Relaxed structures from a DFT study of the reaction O2* → 2 O* on Ir(211) precovered with 1.6 acac per nm²

They can include metastable forms and reference structures, such as a clean host or a free molecule. Learned potentials proposed many of the starting structures, and made any amorphous part.

A slab (C15H21Ir120O6), relaxed in rev-vdW-DF2 with the first 60 atoms held:
162
Lattice="13.643 0 0 -2.7286 13.3674 0 0 0 27.5" pbc="T T F"
Ir 6.822 0 6
Ir -0.273 1.337 6
Ir 6.276 2.674 6
Ir -0.819 4.01 6
Ir 5.73 5.347 6
Ir -1.364 6.684 6
Ir 5.184 8.02 6
Ir -1.91 9.357 6
Ir 4.639 10.694 6
Ir -2.456 12.031 6
Ir 2.183 0.446 6.788
Ir 8.732 1.782 6.788
Ir 1.637 3.119 6.788
Ir 8.186 4.456 6.788
Ir 1.091 5.792 6.788
Ir 7.64 7.129 6.788
Ir 0.546 8.466 6.788
Ir 7.094 9.803 6.788
Ir 0 11.139 6.788
Ir 6.549 12.476 6.788
Ir 11.187 0.891 7.575
Ir 4.093 2.228 7.575
Ir 10.642 3.565 7.575
Ir 3.547 4.901 7.575
Ir 10.096 6.238 7.575
Ir 3.002 7.575 7.575
Ir 9.55 8.912 7.575
Ir 2.456 10.248 7.575
Ir 9.004 11.585 7.575
Ir 1.91 12.922 7.575
Ir 0 0 8.363
Ir 6.549 1.337 8.363
Ir -0.546 2.674 8.363
Ir 6.003 4.01 8.363
Ir -1.091 5.347 8.363
Ir 5.457 6.684 8.363
Ir -1.637 8.02 8.363
Ir 4.912 9.357 8.363
Ir -2.183 10.694 8.363
Ir 4.366 12.031 8.363
Ir 9.004 0.446 9.151
Ir 1.91 1.782 9.151
Ir 8.459 3.119 9.151
Ir 1.364 4.456 9.151
Ir 7.913 5.792 9.151
Ir 0.819 7.129 9.151
Ir 7.367 8.466 9.151
Ir 0.273 9.803 9.151
Ir 6.822 11.139 9.151
Ir -0.273 12.476 9.151
Ir 4.366 0.891 9.938
Ir 10.914 2.228 9.938
Ir 3.82 3.565 9.938
Ir 10.369 4.901 9.938
Ir 3.274 6.238 9.938
Ir 9.823 7.575 9.938
Ir 2.729 8.912 9.938
Ir 9.277 10.248 9.938
Ir 2.183 11.585 9.938
Ir 8.732 12.922 9.938
Ir 13.332 1.325 10.72
Ir 6.253 2.675 10.72
Ir 12.796 4.009 10.713
Ir 5.697 5.343 10.722
Ir 12.248 6.679 10.717
Ir 5.155 8.017 10.718
Ir 11.704 9.353 10.718
Ir 4.61 10.683 10.717
Ir 11.16 12.029 10.717
Ir 4.068 13.366 10.712
Ir 7.609 7.124 11.445
Ir -0.029 11.136 11.448
Ir 2.15 0.442 11.457
Ir 8.716 1.78 11.452
Ir 1.6 3.108 11.46
Ir 8.159 4.457 11.461
Ir 1.066 5.785 11.455
Ir 0.509 8.464 11.463
Ir 7.068 9.801 11.454
Ir 6.52 12.473 11.457
Ir 4.102 2.226 12.297
Ir 10.65 3.57 12.279
Ir 3.561 4.862 12.299
Ir 10.101 6.243 12.329
Ir 3.007 7.572 12.261
Ir 9.552 8.907 12.266
Ir 2.458 10.281 12.294
Ir 9.011 11.589 12.3
Ir 1.91 12.925 12.26
Ir 11.19 0.888 12.351
Ir 6.562 1.335 13.112
Ir 13.082 2.672 13.083
Ir 6.018 4.014 13.144
Ir -1.078 5.345 13.111
Ir 5.448 6.676 13.142
Ir -1.629 8.022 13.118
Ir -2.175 10.687 13.114
Ir 4.352 12.031 13.108
Ir 4.915 9.359 13.154
Ir -2.711 13.364 13.152
Ir 8.433 3.103 13.743
Ir 8.997 0.447 13.778
Ir 1.855 1.797 13.77
Ir 1.349 4.459 13.778
Ir 7.884 5.815 13.779
Ir 0.794 7.123 13.78
Ir 7.314 8.44 13.756
Ir 0.284 9.815 13.79
Ir 6.754 11.155 13.765
Ir -0.311 12.451 13.762
Ir 4.286 0.868 14.531
Ir 3.167 6.243 14.501
Ir 2.643 8.861 14.504
Ir 9.178 10.218 14.534
Ir 3.751 3.56 14.559
Ir 10.294 4.901 14.577
Ir 9.719 7.578 14.573
Ir 2.107 11.569 14.584
Ir 8.673 12.883 14.562
Ir 10.817 2.201 14.656
O 12.441 2.768 16.009
H 7.271 0.76 16.283
H -1.539 10.08 16.342
C 5.176 0.296 16.387
O 9.797 2.68 16.402
O 10.15 8.269 16.425
C 10.011 9.628 16.415
O 2.59 12.307 16.395
C 12.36 3.911 16.543
C 11.151 4.709 16.531
C 3.791 0.811 16.583
O 3.701 3.222 16.637
C 9.853 4.015 16.557
C 8.625 10.143 16.579
O 8.572 12.555 16.627
H 6.251 2.131 16.793
H 11.084 11.459 16.842
H 3.092 0.026 16.9
C 6.387 1.044 16.874
H 7.755 4.339 16.875
H 0.161 5.441 16.852
H 7.913 9.358 16.864
C 11.217 10.371 16.923
H 11.208 5.679 17.035
H 0.787 3.779 17.085
C 3.526 2.106 17.206
C -0.073 4.439 17.249
C 8.322 11.441 17.176
C 8.713 4.597 17.35
H 8.795 5.69 17.419
H 6.579 0.776 17.929
H 11.39 10.098 17.98
H -0.275 4.549 18.327
H 6.546 11.215 18.309
H 8.724 4.164 18.366
C 7.604 11.478 18.49
H 1.933 1.735 18.569
C 2.966 2.124 18.597
H 7.641 12.487 18.917
H 2.951 3.145 18.995
H 8.008 10.737 19.194
H 3.539 1.459 19.26
